compound, case, theory, Bader charge of the I atom (defect charge +1) [e], Bader charge of the I atom (defect charge -1) [e]
ZnTe, substitutional I impurity at the Te site, r2SCAN+rVV10, -0.45, -0.48